Simulation summary

r²SCAN+U predicts that Sr2ZnFeO6 [Fm-3m, #225] has a saturation magnetisation μ_0M_s of 0.40 T and a spin polarization at the Fermi level of -94 %.
r²SCAN with spin–orbit coupling predicts that AgGaI4 [I-4] has an Eg (r2SCAN+SOC) of 2.39 eV.
r²SCAN+U gives Ca2MnO3 [I4/mmm, #139] a shortest Mn–O bond length of 2.24 Å and a shortest Ca–O bond length of 2.26 Å.
r2SCAN meta-GGA predicts that CaMgGa3 [Cmcm] has an unsigned quadrupole coupling constant (QCC) of Mg of 6.68 MHz and a highest nuclear quadrupole resonance frequency of magnesium of 1.95 MHz.
r2SCAN meta-GGA gives PdAu6Zn2 [C2/m] a plasma energy of 7.13 eV, a Fermi-surface rms average of vF of 10.6 ×10⁵ m/s, a resistivity–mean free path product (ρλ) of 10.5 ×10⁻¹⁶ Ω m², a minimum plasma energy ħω_p of 5.67 eV, an ωp,max of 7.83 eV and a figure of merit ρλ along the optimal transport axis of 8.75 ×10⁻¹⁶ Ω m².
r²SCAN+rVV10 predicts that TlAgTcBr6 [P312] has an electron density-of-states effective mass of 5.8 m_e, a NC (300 K) of 3.5e+20 per cm³, an energy offset of the next same-spin conduction band of 0.01 eV, a hole eff. mass of 1.4 m_e, a valence band DOS mass of 1.9 m_e and a NV (300 K) of 6.4e+19 per cm³.
r2SCAN meta-GGA gives the 119Sn Mössbauer spectrum of Sr8Au2Sn [C2/m] a Sn Mössbauer shift δ (w.r.t. CaSnO3 or SnO2) of 1.94 mm/s, an electric quadrupole splitting at the tin nucleus of -0.84 mm/s, an electric field gradient Vzz at Sn of 9.26 ×10²¹ V/m² and a η of the EFG at Sn of 0.78.
r²SCAN+rVV10 gives GaPTeSe3 [P1, #1] a single-crystal elastic constant C24 of -4.5 GPa, a single-crystal elastic constant C25 of 3.0 GPa, a single-crystal elastic constant C26 of -2.6 GPa, a single-crystal elastic constant C34 of -2.9 GPa, a single-crystal elastic constant C35 of 3.2 GPa and a single-crystal elastic constant C36 of 1.2 GPa.
r2SCAN meta-GGA gives MgMnGa2 [P4/mmm, #123] a real permittivity ε′ at 633 nm of -8.6 and an Im(ε) at 633 nm of 32.
r2SCAN meta-GGA predicts that HfPd12Au6 [R-3, #148] has a DOS(EF) of 0.39 per eV per atom.
r2SCAN meta-GGA predicts that Mn4NiAl5 [P4/mmm, #123] has a number of electrons in occupied 3d states per Mn atom of 5.8, an occupied Mn 3d band center relative to the Fermi level of -2.38 eV, a number of electrons in occupied 3d states per Ni atom of 9.0, an occupied Ni 3d band center relative to the Fermi level of -2.49 eV, a number of electrons in occupied 3p states per Al atom of 2.5 and an occupied Al 3p band center relative to the Fermi level of -3.89 eV.
r²SCAN+rVV10 predicts that PbSn3Te4 [Cmmm] has an electron mass parallel to the a-axis of 0.17 m_e, an electron m* (∥ c) of 0.17 m_e and a conduction-band effective mass along b of 0.19 m_e.
r²SCAN+rVV10 gives Zr2AsS2 [R-3m, #166] a mean atomic volume of 21.8 Å³ per atom.
r2SCAN meta-GGA gives Zr6CrSi2 [P-62m, #189] a number of electrons in occupied 4d states per Zr atom of 3.1, an occupied Zr 4d band center relative to the Fermi level of -1.60 eV, a number of electrons in occupied 3d states per Cr atom of 5.1, an occupied Cr 3d band center relative to the Fermi level of -1.95 eV, a number of electrons in occupied 3p states per Si atom of 3.1 and an occupied Si 3p band center relative to the Fermi level of -2.54 eV.
r2SCAN meta-GGA gives La3Pd4Cu4 [Immm, #71] a 400–700 nm absorption cross section per volume of a sphere in water in the small-particle limit of 17 μm²/μm³ and a 700–1350 nm absorption cross section per volume of a sphere in water in the small-particle limit of 6.1 μm²/μm³.
r²SCAN+rVV10 gives EuSn2P2 [R-3m, #166] a site-resolved magnetic moment (Eu) of 6.79 μ_B.